According to LAK on r2SCAN geometries, a Zn atom (bonded to 4 O at 1.94 to 2.00 Å) in amorphous InGaZnO4 of low density (5.53 g/cm³) (defect-free, quenched sample 1) (remark: such values missed their lab check; a learned potential made the glass) has a C_Q(⁶⁷Zn) of 14.9 MHz.